DFT results

Within r²SCAN+rVV10, a Sr2ZrTe4(011) slab [Pbam, #55] (Te-terminated, with Sr beneath) is found to have a surface relaxation Δz of the outer Te atoms (relative to the slab center, outward positive) of 0.19 angstrom.